Computed values

Calculations on a neutral arsenic vacancy in InGaAsSb in #17 (32-atom cell, from the pure elements) with DFT (PBEsol) yield a ΔEf of 2.28 eV.

With HSE06+D3(BJ), we obtain for CuSn₃O₄ in #107 a magnetic moment per atom of 0.12 μB per atom.

With r2SCAN meta-GGA, we obtain for Hg6ZnCd5Se4Te8 in Fmm2 a heat of formation of -0.42 eV per atom.

Calculations on BaMg₅Ga₂ in #71 with DFT (PBEsol) yield an atomic volume of 24.5 Å^3/atom.

With r²SCAN+SOC, we obtain for a RuAl₈(110) slab in #139 (11.9 Å film) a computed electronic band gap of 0.00 eV.

Calculations on Ru substituting for Nb in fergusonite LuNbO4 in C2/c (25% Ru) with r²SCAN0 yield a computed largest gap near EF of 3.063 eV, a computed energy separation between the highest filled and lowest empty states of 3.063 eV, a total magnetization of the cell of 1 Bohr magnetons and a maximum spin magnetic moment on a single atom of 0.709 Bohr magnetons.

With HSE06+D3, we obtain for a sheet of Hf2SnSe6 in P-31m (1 layer) an energy of cleavage of 0.22 J/m2.

Calculations on MgZnSiO₄ in #10 with mBEEF yield a heat of formation of -2.48 eV per atom.